Compound & Space group & Case & Functional & Remark & Mean in-plane stress, positive in tension [GPa] \\
\hline
Ba2Pd4PAs3 & P4mm & +1% biaxial strain in the (110) plane & GGA-PBE & - & 0.574 \\
Ag$_{11}$CuSn$_{4}$ & Pmm2 & under biaxial strain of +2.4% in the (001) plane & GGA-PBE & - & 2.181 \\
Ge3Si3N8 & P-6 & -2% biaxial strain in the (0001) plane & GGA-PBEsol & - & -9.543 \\
Ge$_{5}$N$_{8}$Si & Pm & under biaxial strain of -1.2% in the (001) plane & GGA-PBEsol & - & -4.478 \\
AsNb$_{4}$P$_{3}$ & C2 & under biaxial strain of -2% in the (001) plane & DFT-LDA & - & -10.34 \\
Cu2ZnSnS4 & I-42m & +0.8% biaxial strain in the (100) plane & GGA-PBE & doubtful & 0.559 \\
BaPbZr2O6 & Amm2 & +2.4% biaxial strain in the (001) plane, other dimensions held & GGA-PBEsol & - & 7.770 \\
Ba$_{3}$HfO$_{9}$Ti$_{2}$ & P4mm & under biaxial strain of -3.6% in the (001) plane & GGA-PBE & - & -5.250 \\
copper silver sulfide (AgCuS) & Cmcm & under biaxial strain of +2.25% in the (100) plane & GGA-PBEsol & doubtful & 1.268 \\
AlGaSb$_{2}$ & C2/m & under biaxial strain of +2% in the (001) plane & r²SCAN & - & 2.491 \\
GeN$_{2}$OSi & Cc & under biaxial strain of -1.5% in the (010) plane & GGA-PBEsol & - & -3.958 \\
barium zinc oxide (BaZnO$_{2}$) & P3$_{1}$21 & +1.5% equibiaxial strain in (0001), other strain components zero & GGA-PBE & - & 2.673 \\
Mo$_{4}$S$_{3}$Te$_{5}$ & Pm & +3% equibiaxial strain in (001), other strain components zero & PBE+D3(BJ) & - & 5.153 \\
MoO$_{6}$W & P4mm & +2.4% equibiaxial strain in (110), other strain components zero & WC & - & 8.525 \\
TiNbGa2 & Pmmm & -2.25% biaxial strain in the (001) plane, other dimensions held & GGA-PBEsol & doubtful & -8.554 \\
AgAl$_{6}$AuHf$_{4}$ & C2/m & under biaxial strain of -2% in the (001) plane & GGA-PBEsol & - & -6.263 \\
GeN$_{8}$Si$_{5}$ & I$\bar{4}$ & under biaxial strain of +3% in the (001) plane & GGA-PBE & - & 10.39 \\
orthorhombic copper germanium selenide & Imm2 & under biaxial strain of +1% in the (001) plane & GGA-PBEsol & doubtful & 0.672 \\
Au$_{2}$In$_{3}$Pd & Cmmm & under biaxial strain of -1% in the (100) plane & GGA-PBEsol & - & -1.188 \\
CoCuNi$_{2}$ & P2/m & under biaxial strain of -1.2% in the (010) plane & GGA-PBEsol & doubtful & -5.340 \\
Pb2ZrTiO6 & Pmm2 & +3% biaxial strain in the (001) plane & SevenNet-0 (machine-learned potential) & - & 1.893 \\
CrMoN2 & Cm & +1.2% biaxial strain in the (100) plane & GGA-PBEsol & - & 8.132 \\
caesium silver antimony iodide (Cs$_{2}$AgSbI$_{6}$) & P4/mmm & +3.6% equibiaxial strain in (100), other strain components zero & GGA-PBEsol & - & 1.205 \\
Ba2SmCu3O7 & Pmmm & +2.4% biaxial strain in the (001) plane & MACE-MPA-0 (machine-learned potential) & - & 5.745 \\
Ag$_{3}$AuI$_{4}$ & P3m1 & under biaxial strain of -1% in the (0001) plane & GFN1-xTB (tight binding) & doubtful: it relaxed to a cell whose proportions differ from the given one's by over 8% & -0.672 \\
BrCsI$_{2}$Sn perovskite & P4/mmm & under biaxial strain of +1.5% in the (001) plane & GGA-PBEsol & - & 0.671 \\
trigermanium tetranitride (Ge$_{3}$N$_{4}$) & I$\bar{4}$3d & -2.25% equibiaxial strain in (110), other strain components zero & GGA-PBE & - & -10.71 \\
BaSrZr2O6 & Amm2 & +3.6% biaxial strain in the (001) plane, other dimensions held & GGA-PBEsol & - & 11.52 \\
Cu$_{3}$Ni$_{3}$Sn$_{2}$ & Pmm2 & under biaxial strain of +1% in the (001) plane & GGA-PBE & doubtful & 1.653 \\
SnGe3Se3Te & Pm & -3% biaxial strain in the (001) plane & rev-vdW-DF2 & - & -1.876 \\
Ga$_{2}$InN$_{6}$Sc$_{3}$ & P3m1 & under biaxial strain of -2.4% in the (0001) plane & GGA-PBEsol & - & -12.82 \\
GeN$_{4}$Si$_{2}$ & Pm & under biaxial strain of -1% in the (100) plane & GGA-PBEsol & - & -4.181 \\